First-principles data

Hf3 N1 Os2 W1 (space group Fd$\bar{3}$m, no. 227), (1 1 1) surface by DFT (r2SCAN) -> E$_{surf}$ 2.74 J/m^2
As1 B4 P3 (space group P$\bar{4}$3m, no. 215), (2 1 0) surface by r2SCAN+rVV10 (remark: may be polar) -> E$_{surf}$ 2.38 J/m^2
Cu4 Mg4 Ni1 O9 (space group C2/m, no. 12), (6 0 $\bar{1}$) surface by DFT (r2SCAN) -> E$_{surf}$ 0.81 J/m^2
Ga16Al15Si2As31 (space group R3m), (01-12) surface by DFT (r2SCAN) -> E$_{surf}$ 0.97 J/m^2
Al1 F3 (space group Fd$\bar{3}$m, no. 227), (1 1 0) surface by DFT (r2SCAN) -> E$_{surf}$ 0.91 J/m^2
H2 O1 Zn1 (space group P2$_1$3, no. 198), (2 1 0) surface by DFT (r2SCAN) -> E$_{surf}$ 0.25 J/m^2
F15 Mn2 Ti2 (space group P2$_1$, no. 4), (0 0 1) surface by r2SCAN+U+rVV10 -> E$_{surf}$ 0.28 J/m^2
L12 Ni$_3$Si, (2 1 1) surface, no spin by DFT (r2SCAN) -> E$_{surf}$ 2.45 J/m^2
In3 P4 Sc1 (space group P6$_3$mc, no. 186), (21$\bar{3}$0) surface by r2SCAN+rVV10 -> E$_{surf}$ 0.82 J/m^2
Mg1 S4 Sb2 (space group Pnma, no. 62), (0 0 1) surface by DFT (r2SCAN) -> E$_{surf}$ 0.24 J/m^2
Ag8 Cd1 Ga6 Mg16 Pb1 S32 (space group P1, no. 1), (1 0 $\bar{1}$) surface by DFT (r2SCAN) -> E$_{surf}$ 0.55 J/m^2
C11 Sc9 Ta2 Ti2 (space group P$\bar{1}$, no. 2), (1 $\bar{1}$ 4) surface by DFT (r2SCAN) -> E$_{surf}$ 1.42 J/m^2